Calculated properties

1. Hf₂FeCoAl₈ [I4/mmm, tetragonal]: AM05 volume 15 Å³ per atom